amorphous InGaZnO₄ (a-InGaZnO₄), Ga atom (bonded to 5 O; 2.92 Å from the defect) at interstitial H (charge -1; as a hydroxyl; nearest metals Ga at 2.4 Å, Zn at 2.7 Å, In at 2.7 Å, Ga at 2.9 Å and Ga at 3.0 Å)
functional: r²SCAN
remark: such values missed their lab check; a learned potential made the glass; metals trap two of the electrons, and in HSE06 such forms are almost never as stable as charge +1; includes a lasting rearrangement of the glass
quadrupole coupling C_Q of ⁷¹Ga: 14.1 MHz
field-gradient asymmetry η: 0.32

OH-covered Cu₂O(100) (5.6 bridging OH per nm²), a model for native Cu oxide, reaction C4H12NSi* + H2O → C4H13NOSi + H* at a full inhibitor layer of bis(dimethylamino)dimethylsilane (bound by SiMe2(NMe2)2 + H* → SiC4H12N* + C2H7N; 1.4 per nm²), slab cell with a surface area of 1.43 nm²
functional: r2SCAN+rVV10
Si-O distance at the transition state (a bond that the reaction forms): 2.01 Å
H-O distance at the transition state (a bond that the reaction forms): 1.05 Å
O-H distance at the transition state (a bond that the reaction breaks): 1.46 Å
Si-O distance at the transition state (a bond that the reaction breaks): 1.85 Å
lower bound on the transition state's imaginary frequency: 234 cm-1